* fluorinated MgO(111), with 13.1 bridging F per nm², recoil ejection of Mg from the surface, kick along the outward normal to the Mg atom, which has 3 Mg-O and 3 Mg-F bonds to the surface and lies 0.96 Å below the highest atom, 0.91 nm² cell at 0 K: r2SCAN molecular dynamics (remark: not checked against measurements) outward kinetic energy left to the Mg once it has escaped (estimated after a recoil of 16.58 eV) 0.82 eV, outward kinetic energy left to the Mg once it has escaped (estimated after a recoil of 18 eV) 2.40 eV